Computed values

compound & space group & system & functional & remark & result \\
\hline
Al$_{5}$Ni$_{2}$Hf & I4/mmm & - & SG4 & - & volume 14 Å³/atom \\
Ga$_{2}$Zr$_{3}$ & P4/mbm & - & r2SCAN & - & formation energy -0.6 eV/atom \\
C$_{2}$H$_{8}$Cl$_{2}$N$_{4}$Te$_{2}$Zn & P$\bar{1}$ & - & rVV10 & doubtful & hole mass (harmonic mean over directions) 2.538 m_e \\
SnAl$_{2}$ZnO$_{6}$ & R3 & R3 site ordering, fraction of unlike pairs = 46% & SevenNet-l3i5 (machine-learned potential) & - & volume 10 Å³/atom \\